First-principles data

With PBEsol, we obtain for a Zn-on-Al substitution (Zn_Al) in NiAl2 in I4/mmm (on 1 of 18 sublattice sites) a density of states within about 0.4 eV of the Fermi level of 0.263 states/eV per atom.